- clean TiN(100) surface, reaction [C7H6O]* + Mo(CO)6 → [C7H6O]Mo(CO)5* + CO at a full inhibitor layer of benzaldehyde (bound by benzaldehyde → benzaldehyde*; 2.2 per nm²), less one molecule per cell,, 1.78 nm² periodic slab, gas held at 10 Pa: transition-state theory on optB88-vdW//r2SCAN+rVV10 (remark: not checked against measurements; with estimated vibrations) log10 of the reactive sticking coefficient at 250 °C -0.7